Calculated properties

Task: estimate the rev-vdW-DF2 result for cyclo[CH(O)CHCHCHCH] adsorbed on Ir(100).
Answer: net atoms-in-molecules (AIM) charge of the adsorbate -0.54 e, work function change upon adsorption at one adsorbate per 1.19 nm² -0.95 eV and highest unscaled harmonic adsorbate frequency ω<sub>max</sub> 3082 cm⁻¹